First-principles data

Formula  Space group  System  Functional  Remark  Result
Ga2TeSe  -  neutral gallium antisite on the tellurium site in a sheet, cell size N_atoms = 32  PBEsol  doubtful  net spin moment of the cell 0.500 μB; largest spin moment on one atom 0.061 μB
cubic Al4InCuO8  F-43m, No. 216  neutral copper monovacancy, cell size N_atoms = 56  LDA  -  net spin moment of the cell 1 μB; largest spin moment on one atom 0.257 μB
GaN (gallium(III) nitride)  -  nickel at the gallium position, 1 out of 18  r2SCAN+rVV10  -  net spin moment of the cell 3 μB; largest spin moment on one atom 1.764 μB
V2Si2O7  C2/m  Ga substituting for Si, 1 in 6  r2SCAN+D3(BJ)  -  net spin moment of the cell 11 μB; largest spin moment on one atom 1.551 μB
rhombohedral InYSe3  R-3, No. 148  neutral indium monovacancy, cell size N_atoms = 30  r2SCAN  -  net spin moment of the cell 3 μB; largest spin moment on one atom 0.356 μB
tetragonal ZnSnSb2 (zinc tin antimonide)  I-42d, No. 122  niobium at the tin position, 1 out of 8  AK13  doubtful: the moment doesn't fit the electron count, so bands are partly filled on this k-mesh  net spin moment of the cell 1.25 μB; largest spin moment on one atom 1.389 μB
stannite copper iron tin sulfide  -  zinc at the copper position, 1 out of 8  r2SCAN+rVV10  not the ground state  net spin moment of the cell 15.05 μB; largest spin moment on one atom 3.263 μB
AlTa2C MAX phase  -  iron at the aluminum position, 1 out of 8  MS1  doubtful  net spin moment of the cell 3.138 μB
trigonal Sn5S4Se6  P3m1, No. 156  antimony at the tin position (site 4 of 5), 1 out of 15  r2SCAN+D3(BJ)  doubtful  net spin moment of the cell 0.125 μB; largest spin moment on one atom 0.019 μB
Mn5O8  R-3m  neutral Mn vacancy (site 1 of 3), 26-atom cell  HSEsol  -  net spin moment of the cell 31 μB; largest spin moment on one atom 4.189 μB
monoclinic MnLi2F5  C2/c, No. 15  neutral lithium monovacancy, cell size N_atoms = 32  r2SCAN+rVV10  -  net spin moment of the cell 1 μB; largest spin moment on one atom 3.391 μB
cubic LuF3 (lutetium trifluoride)  Pm-3m, No. 221  barium at the lutetium position, 1 out of 8  r2SCAN  doubtful  net spin moment of the cell 1 μB
Ca2NI  P63/mmc  neutral N vacancy, 32-atom cell  r2SCAN  doubtful: the moment doesn't fit the electron count, so bands are partly filled on this k-mesh  net spin moment of the cell 0.872 μB; largest spin moment on one atom 0.033 μB
tetragonal SrTiO3  I4/mcm  As substituting for Ti, 1 in 8  HSE06  doubtful  net spin moment of the cell 0.000 μB; largest spin moment on one atom 0.004 μB
Cu2CdSiS4  Pmn21  Nb substituting for Si, 1 in 4  PBEsol  -  net spin moment of the cell 1 μB; largest spin moment on one atom 0.525 μB
Cu2ZnSiS4  Pc  Br substituting for S (site 2 of 4), 1 in 16  r2SCAN  -  net spin moment of the cell 1 μB; largest spin moment on one atom 0.275 μB
monoclinic Rh2Mn3Se8  C2/m, No. 12  cobalt at the rhodium position, 1 out of 4  HSE06  not the ground state  net spin moment of the cell 22 μB; largest spin moment on one atom 4.562 μB
Ba6S5Te  C2/m  neutral S vacancy (site 3 of 3), 36-atom cell  PBEsol  doubtful: the moment doesn't fit the electron count, so bands are partly filled on this k-mesh  net spin moment of the cell 1.205 μB; largest spin moment on one atom 0.037 μB
monoclinic GdH2O2Cl  P21/m, No. 11  hafnium at the gadolinium position, 1 out of 4  LDA+U  -  net spin moment of the cell 21.92 μB; largest spin moment on one atom 6.919 μB
monoclinic AgNCO  P21/m, No. 11  palladium at the silver position, 1 out of 8  rVV10  -  net spin moment of the cell 1 μB; largest spin moment on one atom 0.471 μB
monoclinic VH4O2Cl2  C2/m, No. 12  bromine at the chlorine position, 1 out of 10  PBEsol  not the ground state  net spin moment of the cell 15 μB; largest spin moment on one atom 2.312 μB
chalcopyrite magnesium silicon arsenide  I-42d, No. 122  rhenium at the magnesium position, 1 out of 16  RS-DDH  -  net spin moment of the cell 1 μB; largest spin moment on one atom 0.529 μB
tetragonal GaAgMg2S4  I-42m, No. 121  phosphorus at the sulfur position, 1 out of 16  PBEsol  -  net spin moment of the cell 0.998 μB; largest spin moment on one atom 0.219 μB
Sr2Bi2O2S3  C2/m  Sb substituting for S (10-fold site), 1 in 9  PBEsol  -  net spin moment of the cell 0.999 μB; largest spin moment on one atom 0.311 μB
orthorhombic AlFeLi2O4  Pmn21, No. 31  neutral iron antisite on the aluminum site, cell size N_atoms = 32  r2SCAN  -  net spin moment of the cell 25 μB; largest spin moment on one atom 4.058 μB
thortveitite-type scandium pyrogermanate  -  bismuth at the germanium position, 1 out of 6  LDA  -  net spin moment of the cell 1 μB; largest spin moment on one atom 0.236 μB
ramsdellite TiO2  Pnma  Li substituting for Ti, 1 in 8  PBEsol  -  net spin moment of the cell 3 μB; largest spin moment on one atom 0.897 μB
2H-molybdenum ditelluride  P63/mmc, No. 194  lanthanum at the molybdenum position, 1 out of 8  r2SCAN  -  net spin moment of the cell 2.993 μB; largest spin moment on one atom 0.644 μB
sulphotsumoite (Bi3Te2S)  -  tantalum at the bismuth position (next to 3 Bi), 1 out of 18  LDA+U  doubtful  net spin moment of the cell 0.315 μB; largest spin moment on one atom 0.093 μB
Sr4P2ClBr  P2/m  neutral P vacancy (site 2 of 2), 32-atom cell  PBEsol  doubtful  net spin moment of the cell 0.143 μB; largest spin moment on one atom 0.004 μB
n = 2 Ruddlesden–Popper Ti2Sr3O7  -  indium at the titanium position, 1 out of 8  N12  -  net spin moment of the cell 0.951 μB; largest spin moment on one atom 0.098 μB
Pb2TiSnO6  R3  Bi substituting for Pb (site 2 of 2), 1 in 8  r2SCAN  -  net spin moment of the cell 1 μB; largest spin moment on one atom 0.203 μB